HSE06 + Boltzmann transport with a constant relaxation time run on LaZnGa in No. 194, geometry optimized at the r²SCAN level (remark: the same calculation in r2SCAN missed its lab check on Hall coefficients for a constant mean free path; the mean Hall coefficient's sign depends on the scattering that is assumed) finished: ordinary low-field Hall coefficient RH for B ∥ a at 295 K (negative for electrons) = 2.29 ×10⁻¹⁰ m³/C, 295 K low-field ordinary Hall coefficient (B along c, electrons negative, holes positive) = 9.99 ×10⁻¹⁰ m³/C, ordinary RH at 295 K (low-field limit, directional average, negative if electron-like) = 4.85 ×10⁻¹⁰ m³/C
r²SCAN + Boltzmann transport with a constant relaxation time run on La3V2N6 in No. 139, geometry optimized at the r²SCAN level (remark: this method missed its lab check on Hall coefficients for a constant mean free path; so anisotropic that a polycrystal's value can lie far from the mean) finished: ordinary low-field Hall coefficient RH for B ∥ a at 295 K (negative for electrons) = -5.55 ×10⁻¹⁰ m³/C, 295 K low-field ordinary Hall coefficient (B along c, electrons negative, holes positive) = -9.04 ×10⁻¹⁰ m³/C, ordinary RH at 295 K (low-field limit, directional average, negative if electron-like) = -6.71 ×10⁻¹⁰ m³/C